We ran r²SCAN+rVV10 on Pa4TcTe2Se in P2/m and found that its enthalpy of formation is -0.78 eV atom⁻¹.

When triclinic CuMn₅P₆O₂₄ in P1, triclinic is calculated with r²SCAN+U, the enthalpy of formation is -2.17 eV atom⁻¹.